formula & space group & case & method & remark & result & observed \\
\hline
CdVO2Se & P4/mmm & - & DFT (PBE) & - & N(E) within ~0.2 eV of EF 0.339 states/eV per atom; spin polarization near the Fermi level 68.33 %; maximum spin magnetic moment on a single atom 0.830 μ_B & - \\
Ga2Sb3N4As & Imm2 & - & DFT-LDA & doubtful & N(E) within ~0.2 eV of EF 0.212 states/eV per atom & - \\
orthorhombic iron monoselenide & Pnma, orthorhombic & - & DFT-LDA & - & N(E) within ~0.2 eV of EF 0.872 states/eV per atom & - \\
Ru2CuNi & Pmmm & +3% biaxial strain in the (001) plane & LAK & - & N(E) within ~0.2 eV of EF 0.942 states/eV per atom; Fermi velocity averaged over the Fermi surface 3.813 10⁵ m/s & - \\
NbWO4 & Cmmm & -0.8% biaxial strain in the (100) plane & DFT (PBE) & - & N(E) within ~0.2 eV of EF 0.493 states/eV per atom; E(ε) − E(0) 2.620 meV per atom; mean biaxial stress (tension positive) -5.053 GPa & - \\
cubic FeZn & Pm-3m, cubic & - & DFT-LDA & - & N(E) within ~0.2 eV of EF 1.003 states/eV per atom; Fermi velocity averaged over the Fermi surface 2.741 10⁵ m/s; spin polarization near the Fermi level -70.87 %; maximum spin magnetic moment on a single atom 1.812 μ_B & - \\
CaF2-type nickel disilicide & - & -3% [110] uniaxial strain & DFT (PBEsol) & - & N(E) within ~0.2 eV of EF 0.299 states/eV per atom; Fermi velocity averaged over the Fermi surface 6.345 10⁵ m/s; E(ε) − E(0) 5.818 meV per atom; uniaxial tensile stress (negative in compression) -4.959 GPa & - \\
orthorhombic CrTiZrN3 & Imm2, orthorhombic & (001) in-plane biaxial strain of +0.5% & DFT (PBE) & - & N(E) within ~0.2 eV of EF 0.357 states/eV per atom; spin polarization near the Fermi level -18.64 %; maximum spin magnetic moment on a single atom 2.135 μ_B; E(ε) − E(0) 0.712 meV per atom; mean biaxial stress (tension positive) 2.307 GPa & - \\
rhombohedral HfTaC2 & R-3m, rhombohedral & - & DFT (PBE) & - & N(E) within ~0.2 eV of EF 0.284 states/eV per atom; Fermi velocity averaged over the Fermi surface 7.384 10⁵ m/s & - \\
ZrTe2 & P-3m1 & on the lattice of TiTe2 & DFT-LDA & - & N(E) within ~0.2 eV of EF 0.419 states/eV per atom; Fermi velocity averaged over the Fermi surface 5.685 10⁵ m/s & - \\
hexagonal Ru2Al3 & P6_3/mmc, hexagonal & - & DFT (PBEsol) & - & N(E) within ~0.2 eV of EF 0.504 states/eV per atom & - \\
rhombohedral tin monoarsenide & R3m, rhombohedral & in the BiAs lattice & DFT (PBE) & - & N(E) within ~0.2 eV of EF 0.449 states/eV per atom; Fermi velocity averaged over the Fermi surface 10.53 10⁵ m/s & - \\
orthorhombic TaNbAsP & Imm2, orthorhombic & (010) in-plane biaxial strain of -1.2% & SCAN & - & N(E) within ~0.2 eV of EF 0.149 states/eV per atom; E(ε) − E(0) 4.265 meV per atom; mean biaxial stress (tension positive) -3.515 GPa & - \\
tetragonal dicopper antimonide & P4/nmm, tetragonal & -1.5% [110] uniaxial strain & DFT (PBEsol) & - & N(E) within ~0.2 eV of EF 0.286 states/eV per atom; E(ε) − E(0) 1.018 meV per atom; uniaxial tensile stress (negative in compression) -1.461 GPa & - \\
hexagonal diplatinum silicide & P-62m, hexagonal & (0001) in-plane biaxial strain of -4.5% & rev-vdW-DF2 & - & N(E) within ~0.2 eV of EF 0.218 states/eV per atom & - \\
monoclinic Ta3Nb2C5 & C2/m, monoclinic & - & WC & - & N(E) within ~0.2 eV of EF 0.344 states/eV per atom & - \\
WC-type molybdenum mononitride & P-6m2, hexagonal & - & DFT-LDA & - & N(E) within ~0.2 eV of EF 0.525 states/eV per atom; Fermi velocity averaged over the Fermi surface 6.424 10⁵ m/s & - \\
tetragonal Hf2RuNi & P4/mmm, tetragonal & +2% biaxial strain parallel to (001), zero out-of-plane strain & LDA+SOC & - & N(E) within ~0.2 eV of EF 0.737 states/eV per atom & - \\
trigonal Ti2CrN3 & P-3m1, trigonal & +4.5% [0001] uniaxial strain & DFT (PBE) & - & N(E) within ~0.2 eV of EF 0.476 states/eV per atom; spin polarization near the Fermi level 10.12 %; maximum spin magnetic moment on a single atom 2.425 μ_B; E(ε) − E(0) 19.50 meV per atom; uniaxial tensile stress (negative in compression) 15.56 GPa & - \\
Au3Se2 & P4mm & - & SCAN & - & N(E) within ~0.2 eV of EF 0.481 states/eV per atom & - \\
tetragonal RbNiFeAs2 & I-4m2, tetragonal & in the KNiFeAs2 lattice & DFT (PBE) & - & N(E) within ~0.2 eV of EF 0.501 states/eV per atom & - \\
AgInSe2 & R-3m & +0.8% uniaxial strain along [1-100] & optB88-vdW & - & N(E) within ~0.2 eV of EF 0.379 states/eV per atom; Fermi velocity averaged over the Fermi surface 4.164 10⁵ m/s; E(ε) − E(0) 0.250 meV per atom; uniaxial tensile stress (negative in compression) 0.530 GPa & - \\
γ-molybdenum monocarbide & P-6m2, hexagonal & - & r2SCAN meta-GGA & - & N(E) within ~0.2 eV of EF 0.196 states/eV per atom; Fermi velocity averaged over the Fermi surface 5.791 10⁵ m/s & - \\
BiFeO3 & R3c & -1.5% biaxial strain in the (0001) plane, other dimensions held & DFT (PBEsol) & not the ground state & N(E) within ~0.2 eV of EF 0.598 states/eV per atom; spin polarization near the Fermi level -61.19 %; maximum spin magnetic moment on a single atom 2.450 μ_B; E(ε) − E(0) 5.628 meV per atom; mean biaxial stress (tension positive) -5.346 GPa & unstrained BiFeO3 (perovskite, R3c): ordered moment = 3.7 μB (for Fe, neutron diffraction) \\